r2SCAN predicts that Ni9Al6Si10 (R3m) has a formation energy of -0.49 eV per atom.

r2SCAN predicts that YNb3O6 (P63/mcm) has a formation energy of -2.99 eV per atom.